At the RPBE-D3//r²SCAN+rVV10 level, AlCl3 adsorbed on bare α-Al2O3(1-102) (coverage 0.82 per nm², intact) (remark: not checked against measurements) shows a ΔE_ads relative to ½ Al2Cl6(g) of -2.45 eV.

At the ωB97M-V//r²SCAN+rVV10 level, the reaction GaH(g) → GaH* (adsorption of a growth species) on 2×2 Al adatom structure of clean AlN(0001) (in-plane supercell area 1.00 nm²) (remark: not checked against measurements; includes a rearrangement of the surface) shows an adsorption energy (negative values indicate binding) of -2.81 eV.

At the HSE06-D3//r²SCAN+rVV10 level, AlMe2Cl adsorbed on β-Si3N4(0001) with 6.0 Si-H and 6.0 NH per nm² (undissociated, 0.67 molecules/nm²) (remark: not checked against measurements) shows an E_ads (vs. ½ [AlMe2Cl]2) of -0.58 eV.

According to HSE06-D3(BJ) on r²SCAN+rVV10 geometries, one H2 molecule on free-standing monolayer 1H-MoS2 with one Mo vacancy (remark: r2SCAN+rVV10 missed its lab check on the few such cases measured; the molecule can also react with the sheet) has a ΔE_ads in the physisorption well (negative when bound) of -0.072 eV.

According to rev-vdW-DF2//r²SCAN+rVV10, AlMe2Cl adsorbed on bare monoclinic HfO2(-111) (undissociated, 0.76 molecules/nm²) (remark: not checked against measurements) has an E_ads (vs. ½ [AlMe2Cl]2) of -1.87 eV.

According to RPBE-D3//r²SCAN+rVV10, AlCl3 at the OH-terminated Si(111) surface, one OH per topmost Si (undissociated, 0.87 molecules/nm²) (remark: not checked against measurements; an idealized termination) has a ΔE_ads relative to ½ Al2Cl6(g) of -0.98 eV.

According to rev-vdW-DF2 on r²SCAN+rVV10 geometries, a single Ar atom on a pristine freestanding 1H-MoS2 monolayer (remark: r2SCAN+rVV10 missed its lab check on the few such cases measured) has a ΔE_ads in the physisorption well (negative when bound) of -0.090 eV.

According to r²SCAN+rVV10, the AlCl3/monoclinic ZrO2(-111) adsorption system, bare surface (undissociated, 0.75 molecules/nm²) (remark: not checked against measurements; at best metastable, as a reacted form is lower in r2SCAN+rVV10) has a ΔE_ads relative to ½ Al2Cl6(g) of -2.79 eV.

At the ωB97M-V//r²SCAN+rVV10 level, AlMe2Cl adsorbed on α-cristobalite SiO2(101) with 4.9 OCH3 per nm² (undissociated, 0.61 molecules/nm²) (remark: not checked against measurements; distant slab atoms move, so it may depend on the cell's size; at best metastable, as a reacted form is lower in r2SCAN+rVV10) shows an E_ads (vs. ½ [AlMe2Cl]2) of -0.59 eV.

At the r²SCAN+rVV10 level, one NH3 molecule on free-standing monolayer h-BN with a ten-atom hole (two fused rings) whose 8 rim atoms each carry one H (the relaxed defect's two sides differ, and one is called the upper) (remark: r2SCAN+rVV10 missed its lab check on the few such cases measured) shows an adsorption energy (in its physisorption well on the upper side, negative if bound) of -0.330 eV.

At the RPBE-D3//r²SCAN+rVV10 level, AlMe2Cl adsorbed on bare diamond(100), with symmetric dimers (2×1) (undissociated, 0.99 molecules/nm²) (remark: the same calculation in r2SCAN+rVV10 missed its lab check; partly dissociated, with a bond stretched by over 18%; at best metastable, as a reacted form is lower in r2SCAN+rVV10) shows an E_ads (vs. ½ [AlMe2Cl]2) of -0.53 eV.

At the r²SCAN+rVV10 level, AlMe2Cl adsorbed on Mo(110), with half a layer of O in threefold hollows (2×1) (undissociated, 0.89 molecules/nm²) (remark: not checked against measurements; at best metastable, as a reacted form is lower in r2SCAN+rVV10) shows an E_ads (vs. ½ [AlMe2Cl]2) of -1.41 eV.

According to HSE06-D3(BJ) on r²SCAN+rVV10 geometries, one Ne atom on free-standing monolayer 1H-MoS2 with one Mo vacancy (remark: r2SCAN+rVV10 missed its lab check on the few such cases measured) has a ΔE_ads in the physisorption well (negative when bound) of -0.048 eV and a potential energy at the intrapore minimum (free-gas limit taken as zero) of 1.61 eV.

According to RPBE on rescaled rev-vdW-DF2 geometries, atomic C on the Al/Rh-terminated RhAl(110) surface (1.3 C atoms/nm², most stable site) (remark: the same calculation in rev-vdW-DF2 missed its lab check on pure metals) has a C adatom binding energy (gas reference: CH4 − 2 H2, exothermic negative) of 3.30 eV.

According to vdW-DF2, the TMA precursor adsorbed on bare Ru(10-10) (undissociated, 1.09 molecules/nm²) (remark: the same calculation in r2SCAN+rVV10 missed its lab check; partly dissociated, with a bond stretched by over 18%; at best metastable, as a reacted form is lower in r2SCAN+rVV10) has an adsorption energy with respect to half a free trimethylaluminium dimer of -1.15 eV.

At the r²SCAN+rVV10 on rescaled rev-vdW-DF2 geometries level, atomic O on the Al-terminated RuAl(100) surface (1.4 O atoms/nm², most stable site) (remark: the same calculation in rev-vdW-DF2 missed its lab check on pure metals) shows an E_ads(O) vs. H2O(g) − H2(g) (exothermic if < 0) of -1.15 eV.

At the r²SCAN+rVV10 level, AlMe2Cl adsorbed on fluorinated anatase TiO2(101), with 5.2 terminal F and 5.2 bridging F per nm² (undissociated, 0.86 molecules/nm²) (remark: not checked against measurements; a bond of the surface opens) shows an E_ads (vs. ½ [AlMe2Cl]2) of -0.14 eV.

At the rev-vdW-DF2 level, AlMe2Cl adsorbed on bare Cu(111) (coverage 1.14 per nm², intact) (remark: the same calculation in r2SCAN+rVV10 missed its lab check) shows an E_ads (vs. ½ [AlMe2Cl]2) of -0.38 eV.

At the HSE06-D3(BJ) on r²SCAN+rVV10 geometries level, a single Ar atom on freestanding graphene with one N-substituted nanopore (six-carbon ring removed, all 6 rim C atoms replaced) (remark: r2SCAN+rVV10 missed its lab check on the few such cases measured) shows a ΔE_ads in the physisorption well (negative when bound) of -0.140 eV.

According to BEEF-vdW on rescaled rev-vdW-DF2 geometries, atomic Cl on the Si-terminated NiSi2(111) surface (2.0 Cl atoms/nm², most stable site) (remark: the same calculation in rev-vdW-DF2 missed its lab check on pure metals) has an adsorption energy (Cl taken from gaseous HCl minus ½ H2, negative if exothermic) of -1.25 eV.

According to HSE06-D3//r²SCAN+rVV10, AlCl3 adsorbed on bare hexagonal La2O3(0001) (undissociated, 0.83 molecules/nm²) (remark: not checked against measurements) has a ΔE_ads relative to ½ Al2Cl6(g) of -3.23 eV.

At the rev-vdW-DF2//r²SCAN+rVV10 level, AlCl3 adsorbed on fluorinated rutile SnO2(110), with 4.7 terminal F and 4.7 bridging F per nm² (coverage 0.78 per nm², intact) (remark: not checked against measurements; the gap nearly closes, so it's sensitive to the cell and method; depends on the slab's thickness; at best metastable, as a reacted form is lower in r2SCAN+rVV10) shows a ΔE_ads relative to ½ Al2Cl6(g) of -0.49 eV.

According to RPBE on rescaled rev-vdW-DF2 geometries, an adsorbed N atom on the Rh(100) surface (N coverage 1.7 atoms/nm², lowest-energy site) (remark: the same calculation in rev-vdW-DF2 missed its lab check on pure metals) has a reaction energy ΔE of NH3(g) → N(ads) + 3/2 H2(g) (ΔE < 0 exothermic) of 0.71 eV.

According to RPBE on rescaled rev-vdW-DF2 geometries, atomic H on the Si-terminated CoSi2(111) surface (2.0 H atoms/nm², most stable site) (remark: the same calculation in rev-vdW-DF2 missed its lab check on pure metals; the thin clean slab is slightly more stable with its upper planes slid) has a ΔE_ads for ½ H2(g) + * → H* (negative if exothermic) of -0.25 eV.

At the ωB97M-V//r²SCAN+rVV10 level, AlCl3/Cl/Si0.5Ge0.5(100)-(2×1) with 1 ML Cl, i.e. one Cl per surface dimer atom (undissociated, 0.82 molecules/nm²) (remark: not checked against measurements; one random arrangement of the alloy) shows a ΔE_ads relative to ½ Al2Cl6(g) of 0.02 eV.

According to ωB97M-V//r²SCAN+rVV10, AlMe2Cl adsorbed on Ge(100)-(2×1), with one SH and one H on each dimer, and every SH on the same side of the row (undissociated, 0.78 molecules/nm²) (remark: not checked against measurements) has an E_ads (vs. ½ [AlMe2Cl]2) of -0.29 eV.

According to BEEF-vdW on rescaled rev-vdW-DF2 geometries, atomic B on the Ni/Si-terminated NiSi(111) surface (axes b < a < c, 1.3 B atoms/nm², most stable site) (remark: the same calculation in rev-vdW-DF2 missed its lab check on pure metals) has a reaction energy ΔE of BH3(g) → B(ads) + 3/2 H2(g) (ΔE < 0 exothermic) of -0.87 eV.

According to r²SCAN+rVV10, AlMe3 adsorbed on fluorinated wurtzite ZnO(0001), with 5.6 bridging F per nm² (undissociated, 0.92 molecules/nm²) (remark: not checked against measurements; the slab has an unscreened polarization field; at best metastable, as a reacted form is lower in r2SCAN+rVV10; a bond of the surface opens) has an adsorption energy with respect to half a free trimethylaluminium dimer of -1.47 eV.

At the r²SCAN+rVV10 level, a single Ne atom on pristine freestanding graphene (remark: r2SCAN+rVV10 missed its lab check on the few such cases measured) shows a ΔE_ads in the physisorption well (negative when bound) of -0.059 eV.

According to BEEF-vdW on rescaled rev-vdW-DF2 geometries, O_ad on NbSi2(10-12) (Si termination) (O coverage 1.0 atoms/nm², lowest-energy site) (remark: the same calculation in rev-vdW-DF2 missed its lab check on pure metals) has an E_ads(O) vs. H2O(g) − H2(g) (exothermic if < 0) of -1.40 eV.

At the RPBE-D3(0) on r²SCAN+rVV10 geometries level, one H2O molecule on free-standing monolayer 1H-WS2 with two S vacancies, one in each face and as close as they can be (remark: r2SCAN+rVV10 missed its lab check on the few such cases measured; the molecule can also react with the sheet) shows a ΔE_ads in the physisorption well (negative when bound) of -0.273 eV.

At the HSE06-D3(BJ) on r²SCAN+rVV10 geometries level, one H2 molecule on free-standing pristine monolayer 1H-MoSe2 (remark: r2SCAN+rVV10 missed its lab check on the few such cases measured) shows a ΔE_ads in the physisorption well (negative when bound) of -0.059 eV.